Calculated properties

1. MgO$_{6}$Sn$_{2}$Zn (R3, no. 146): LDA lowest zone-center optical phonon frequency (negative if imaginary) 135.5 1/cm, ⟨ε$_{∞}$⟩ 4.220, long-wavelength refractive index n$_{∞}$ averaged over polarisation directions 2.054, n$_{e}$ − n$_{o}$ -0.078
2. GeSc$_{2}$Se$_{2}$Te$_{2}$ (I-4m2, no. 119), -2.4% equibiaxial strain in (001): GGA-PBE (remark: doubtful: the gap is so narrow that the bands may be inverted) electron band mass 0.44 m₀
3. cubic GeTe (Fm-3m, no. 225): PBE0 calculated minimum direct energy gap 1.089 eV
4. Y2GaAlO6 (P-6m2): GGA-PBE volume per atom 12.4 Å³ per atom
5. FeNa$_{3}$O$_{4}$ (Pmn2$_{1}$, no. 31), (001) biaxial strain, ε$_{∥}$ = +1.6%, ε$_{⊥}$ = 0: MACE-MPA-0 (machine-learned potential) strain energy 1.894 meV/atom, mean biaxial stress (tension positive) 1.375 GPa
6. h-BN (P63/mmc), -1.2% biaxial strain in the (0001) plane: rVV10 strain energy 8.981 meV/atom, mean biaxial stress (tension positive) -13.36 GPa
7. GaInTe$_{2}$, sheet: HSE03 (remark: doubtful) E$_{vac}$ − E$_{CBM}$ 3.64 eV
8. AgAs$_{2}$O$_{7}$V (P-1, no. 2): r²SCAN total magnetic moment per atom 0.18 μB per atom
9. BaSrHfSnO6 (Pmmm): SevenNet-0 (machine-learned potential) heat of formation -2.83 eV atom⁻¹
10. GeSi$_{4}$ (R-3m, no. 166): MACE-MPA-0 (machine-learned potential) B$_{0}$ 82 GPa
11. CuI$_{2}$O$_{2}$Sr$_{2}$ (I4/mmm, no. 139): GGA-PBEsol (remark: doubtful) electronic DOS in a window of about ±0.2 eV centered on the Fermi energy 0.153 states/eV per atom
12. MoO$_{12}$W$_{3}$ (P4/mmm, no. 123): LDA B$_{0}$ 253 GPa